Calculations on a (001)-oriented surface of clinocervantite (SbO<sub>2</sub>) (d<sub>slab</sub> = 6.5 Å) with WC (remark: doubtful: it includes the strain energy of another functional's geometry) yield a surface energy per unit area of 1.49 J m⁻².
With DFT-PBE, we obtain for the (110) surface of SnGe (F-43m) (4.3 Å film, hydrogen-capped) a theoretical direct gap E<sub>g</sub>,dir of 1.747 eV.